According to PBEsol, TiTa2WN4 in P3m1, No. 156 has a heat of formation of -1.2 eV per atom.